Formula & Symmetry & System & Functional & Result & lab value \\
\hline
Sc2TeSe & P-6m2 & - & r2SCAN & lattice parameter a 3.956 Å; c 6.817 Å; mass density 5.330 g/cm3; mean distance to the closest neighbouring atom 2.816 Å; shortest center-to-vertex distance in the Se coordination polyhedron 2.781 Å; longest Se bond length in the first coordination shell 2.781 Å & - \\
Li2HOCl & P4mm & - & r²SCAN+D3(BJ) & lattice parameter a 3.873 Å; mass density 1.989 g/cm3; mean distance to the closest neighbouring atom 1.667 Å & - \\
WC-type MoN & - & - & r2SCAN & lattice parameter a 2.863 Å; c 2.839 Å; mass density 9.061 g/cm3; mean distance to the closest neighbouring atom 2.179 Å; mean bond length at the Mo site for 6-fold coordination 2.179 Å & a = 2.87, c = 2.81 Å (Bh); MoN (hexagonal): density = 9.2 g/cm³ (298 K) \\
CuIn & P63/mmc & +3% uniaxial strain along [1-100] & r2SCAN & lattice parameter a 4.249 Å; mass density 7.929 g/cm3; mean distance to the closest neighbouring atom 2.583 Å; longest Cu bond length in the first coordination shell 2.721 Å; mean lateral strain ε_lat -1.250 % & - \\
Cu2CdSnS2Te2 & Fmm2 & under an applied pressure of 0.5 GPa & r2SCAN & lattice parameter a 8.330 Å; unit cell dimension b 8.353 Å; c 11.61 Å; mass density 5.570 g/cm3; mean distance to the closest neighbouring atom 2.443 Å; shortest center-to-vertex distance in the Sn coordination polyhedron 2.490 Å & - \\
Ca2LaN2 & R-3m & - & r²SCAN+D3(BJ) & lattice parameter a 3.658 Å; c 28.30 Å; mass density 3.754 g/cm3; mean distance to the closest neighbouring atom 2.478 Å & - \\
AgZnAsO4 & I-4 & biaxial ε∥ = -0.75%, (001) plane & r2SCAN & lattice parameter a 5.010 Å; c 8.127 Å; mass density 5.083 g/cm3; mean distance to the closest neighbouring atom 1.826 Å; strain perpendicular to the (001) plane 1.489 % & - \\
Al6As5Sb & P3m1 & biaxial ε∥ = -1.5%, (0001) plane & r2SCAN & lattice parameter a 4.011 Å; c 20.13 Å; mass density 3.897 g/cm3; mean distance to the closest neighbouring atom 2.464 Å; shortest center-to-vertex distance in the Al coordination polyhedron 2.451 Å; longest Al bond length in the first coordination shell 2.653 Å & - \\
Ba2CoAuN & P4/mmm & under an applied pressure of 1.5 GPa & r2SCAN & lattice parameter a 5.701 Å; c 3.518 Å; mass density 7.909 g/cm3; mean distance to the closest neighbouring atom 2.514 Å; shortest center-to-vertex distance in the Co coordination polyhedron 1.759 Å; longest Co bond length in the first coordination shell 1.759 Å & - \\
Sr2Ge4Sb3As & Cm & - & r2SCAN & lattice parameter a 18.08 Å; unit cell dimension b 4.209 Å; c 7.300 Å; mass density 5.468 g/cm3; mean distance to the closest neighbouring atom 2.809 Å; β (conventional cell) 97.80 degrees & - \\
Nb2Si & P-62m & - & r2SCAN & lattice parameter a 7.068 Å; c 3.424 Å; mass density 7.193 g/cm3; mean distance to the closest neighbouring atom 2.623 Å & - \\
Ga3NPAs & P3m1 & at 5 GPa & PBEsol & lattice parameter a 3.618 Å; c 9.006 Å; mass density 5.353 g/cm3; mean distance to the closest neighbouring atom 2.148 Å; shortest center-to-vertex distance in the P coordination polyhedron 2.270 Å; longest P bond length in the first coordination shell 2.283 Å & - \\